Simulation summary

GGA-PBEsol predicts that a neutral N interstitial in Nb₂V₂CN₃ in P3m1, No. 156 (32-atom simulation cell, with respect to the elemental phases) has a defect formation enthalpy ΔH_f of 3.6 eV.

GGA-PBEsol gives a neutral As vacancy in Hf₆CuAs₂ in P31m, No. 157 (27-atom host supercell) an electronic density of states near the Fermi level (within about 0.4 eV) of 0.829 states/eV per atom.

MACE-MPA-0 (machine-learned potential) gives Au substituting for Pd in Zr3PtPd2Al3 in P31m (1 in 6) a substitutional energy of 0.3 eV.

r²SCAN gives Au2AgZn4 in R-3m an enthalpy of formation of -0.2 eV/atom.

GGA-PBEsol gives a neutral Ag-on-Al antisite (next to 6 Al and 6 Cu) in Ag2Cu3Al2 in R3m (28-atom cell) an electronic density of states near the Fermi level (within about 0.4 eV) of 0.298 states/eV per atom.

PET-OMat-S+D3(BJ) (machine-learned potential) gives ScAgTe₂(001) in P4̄2₁m, No. 113 (18.2 Å slab) a surface energy γ of 0.5 J/m2.

r2SCAN+D3(BJ) gives In₅NP₃As(010) in Cm, No. 8 (4.0 Å slab) a surface energy γ of 0.7 J/m2.

r2SCAN+rVV10 predicts that a neutral Ga vacancy in Mn₂Ga₂S₅ in P3̄m1, No. 164 (36-atom host supercell) (remark: not the ground state) has a total spin magnetic moment of the cell of 37 μ_B and a highest spin magnetic moment among all atomic sites of 4.412 μ_B.

HSE06 predicts that Ag₂PdO₂(110) in C2/m, No. 12 (5.6 Å slab) has a ⟨d_NN⟩ of 2.030 Å, a height difference between the highest and lowest nuclei in the film of 4.717 Å and a shortest interatomic distance d_min of 1.891 Å.

r²SCAN gives a Si substitutional on As (site 1 of 3) in BaPt₄As₆ in C2/c, No. 15 (Si doping level: 8.33%) a computed widest gap in the density of states around E_F of 0.222 eV and a computed electronic gap between occupied and empty levels of 0.000 eV.

HSE06 gives PdBiSe(001) in P2₁3, No. 198 (6.4 Å slab) (remark: doubtful: this k-mesh is coarse for a metal) an ionization potential of 4.9 eV.

optB88-vdW gives a neutral Pb vacancy in LiNbO3-type ZnPbO₃ (40-atom simulation cell, with respect to the elemental phases) (remark: doubtful: it includes the strain energy of another functional's geometry) a defect formation enthalpy ΔH_f of 8.1 eV.

r²SCAN predicts that a neutral Sn interstitial in Co5Ga3Sn2 in P21/m (40-atom cell) (remark: doubtful: a label or description may not fit the structure that was computed) has a maximum change in position of a host atom of 2.892 Å.

HSE06 predicts that Ba₃O₂ in I4₁md, No. 109 (remark: doubtful: it includes the strain energy of another functional's geometry) has an enthalpy of formation of -2.1 eV/atom.

EAM (force field) gives Ti3Co2Cu in P4/mmm a lowest ω_opt(Γ) (< 0 if imaginary) of 127.7 cm^-1.

GGA-PBEsol gives Ti₄AuGaC₂ in P6̄m2, No. 187 a lowest ω_opt(Γ) (< 0 if imaginary) of 56.88 cm^-1.

PBEsol+D3(BJ) predicts that a neutral N vacancy (site 3 of 4) in SrMg3SnN4 in Cm (27-atom cell, from the pure elements) (remark: doubtful: it includes the strain energy of another functional's geometry) has a defect formation enthalpy ΔH_f of 3.4 eV.

GGA-PBEsol predicts that Sr₃YRhO₆ in R3̄c, No. 167 has an a-axis length of 9.695 Å and a c-axis lattice parameter of 11.26 Å.

GGA-PBEsol gives TiSiO₄ in I4₁/a, No. 88 (remark: doubtful: it relaxed to a cell whose proportions differ from the given one's by over 8%) an electron effective mass of 3.06 m0.

PET-MAD-S 1.6 (machine-learned potential) predicts that Y₅PdAl₄(110) in P4/mmm, No. 123 (7.5 Å slab) has a surface energy γ of 1.2 J/m2.

PET-MAD-S 1.6 (machine-learned potential) gives LaRhAsF(101) in P4/nmm, No. 129 (7.3 Å slab) a surface energy γ of 1.2 J/m2.

HSE06 gives Ti₄Cu₃Al in P4mm, No. 99 an electronic density of states near the Fermi level (within about 0.4 eV) of 0.341 states/eV per atom.

rev-vdW-DF2 gives H₂AlCl₅ in P1, No. 1 a cell volume per atom of 23 Å^3/atom.

r2SCAN+D3(BJ)-ATM gives ordered In₀.₇₅Ga₀.₂₅N in Cm, No. 8 a computed widest gap in the density of states around E_F of 0.359 eV and a computed electronic gap between occupied and empty levels of 0.359 eV.

rev-vdW-DF2+SOC gives a free-standing 2D crystal of MnSbTe in P3m1, No. 156 (1L) an electronic density of states near the Fermi level (within about 0.2 eV) of 0.556 states/eV per atom, a highest spin magnetic moment among all atomic sites of 2.933 μ_B and a magnitude of the largest atomic orbital magnetic moment of 0.053 μ_B.

MS-B86bl gives Pd₂Au₂Ag₃ in C2/m, No. 12 (remark: doubtful: it includes the strain energy of another functional's geometry) an enthalpy of formation of -0.1 eV/atom.

GGA-PBEsol predicts that a Cu substitutional on Mg (site 2 of 2) in Mg₃Sc₉O₂ in P3̄m1, No. 164 (1/6 substitution) has an electronic density of states near the Fermi level (within about 0.4 eV) of 0.954 states/eV per atom.

r²SCAN predicts that a Cl substitutional on P in LaRhP in I4₁md, No. 109 (1/10 substitution) has an a-axis length of 4.134 Å, a c-axis lattice parameter of 14.51 Å, an average distance from the dopant site to its 3 nearest neighbors of 2.616 Å and a change in cell volume per atom of 0.560 %.

Experimentally, K2CdSnS4 (monoclinic) has a band gap of 2.2 eV. HISS gives K₂CdSnS₄ in C2, No. 5 a computed electronic band gap of 3.5 eV.

r²SCAN predicts that Sr₂Au₃Sn₄Ge in C222, No. 21 has an electronic density of states near the Fermi level (within about 0.4 eV) of 0.327 states/eV per atom.

HSE06 gives KBiSeTe in R3m, No. 160 (remark: doubtful) a m_h* (harmonic average over directions) of 1.602 m0.

GGA-PBEsol gives a Sn substitutional on Zr (8-fold site) in Zr₅Ge₃ in P6₃/mcm, No. 193 (1/20 substitution) a substitutional energy of 2.1 eV.